Calculated properties

a-InGaZnO4 at a low density of 4.75 g/cm³, O atom (bonded to 2 Ga and 1 Zn; 3.11 Å from the defect) at an O vacancy (charge +2; the missing O was bonded to 1 Ga and 2 Zn; nearest metals Ga at 2.5 Å, Zn at 2.8 Å, Zn at 2.9 Å, In at 3.0 Å and Ga at 3.7 Å)
functional: LAK on r2SCAN geometries
remark: such values missed their lab check; a learned potential made the glass
quadrupole coupling C_Q of ¹⁷O: 5.78 MHz

amorphous oxide with a metal composition of In:Ga:Zn = 2:2:1, O atom (bonded to 2 In and 1 Ga at 1.79 to 2.21 Å), melt-quench model no. 5, without defects
functional: HSE06 on r2SCAN geometries
remark: such values missed their lab check; a learned potential made the glass
quadrupole coupling C_Q of ¹⁷O: 4.19 MHz

amorphous In-Ga oxide (In:Ga = 3:1), O atom (bonded to 4 In; 3.29 Å from the defect) at an O vacancy (charge +2; the missing O was bonded to 3 In; nearest metals In at 2.2 Å, In at 2.3 Å, In at 2.3 Å, In at 3.6 Å and In at 3.6 Å)
functional: DFT-r2SCAN
remark: such values missed their lab check; a learned potential made the glass
quadrupole coupling C_Q of ¹⁷O: 2.42 MHz
field-gradient asymmetry η: 0.50

amorphous In-Ga-Zn oxide (In:Ga:Zn = 3:1:1), O atom (bonded to 2 In and 1 Ga; 2.87 Å from the defect) at an O vacancy (charge 0; the missing O was bonded to 1 In and 2 Ga; nearest metals Ga at 1.6 Å, In at 1.7 Å, Ga at 2.4 Å, Zn at 2.6 Å and In at 3.4 Å)
functional: LAK on r2SCAN geometries
remark: such values missed their lab check; a learned potential made the glass
quadrupole coupling C_Q of ¹⁷O: 4.13 MHz